We ran r2SCAN+rVV10 on Rb2NpI2Cl4 (C2/m) and found that its calculated least direct gap is 1.43 eV and its calculated band gap with spin-orbit coupling is 1.54 eV.
We ran HSE06 on C10H8Cl2N2OSV (P-1) and found that its calculated least direct gap is 3.44 eV.